Calculated properties

| Crystal | Case | Functional | Remark | Thermochemical threshold energy at 0 K [eV] |
|---|---|---|---|---|
| gas-phase reaction e + OF → F⁺ + O + 2e | - | B2GP-PLYP-D3(BJ)//ωB97X-D3(BJ) | not checked against measurements | 19.40 |
| process e⁻ + TaCl4(O2CH) → TaCl4⁻ + O2CH (DEA, gas phase) | - | B2GP-PLYP-D3(BJ)//ωB97X-D3(BJ) | not checked against measurements; a ground state's spin is unsure | 2.78 |
| electron-impact dissociative attachment of CH2ClBr gas forming CH2Br and Cl⁻ | - | ωB97M-V//ωB97X-D3(BJ) | not checked against measurements | -0.19 |
| the gas-phase dissociative ionization e⁻ + SnEt3 → SnEt2 + C2H5⁺ + 2 e⁻ | - | ωB97M-V//ωB97X-D3(BJ) | not checked against measurements | 9.52 |
| formation of OH⁻ and neutral OH by electron attachment to gas-phase H2O2 | parent molecule: hydrogen peroxide | ωB97M-V//ωB97X-D3(BJ) | not checked against measurements | 0.36 |
| gas-phase ion-pair formation e⁻ + Bi(vinyl) → Bi⁺ + C2H3⁻ + e⁻ | - | B2GP-PLYP-D3(BJ)//ωB97X-D3(BJ) | not checked against measurements; an atom's spin-orbit lowering may be too small | 8.79 |
| the gas-phase dissociative electron attachment e⁻ + ZnMe(GeH3) → Zn(GeH3)⁻ + CH3 | - | CCSD(T)//ωB97X-D3(BJ) | not checked against measurements | 1.56 |
| electron-impact cracking of Ti(NH2)2 gas to Ti(NH2)⁺ + NH2 + 2e⁻ | - | PBE0-D3(BJ)//ωB97X-D3(BJ) | not checked against measurements | 10.23 |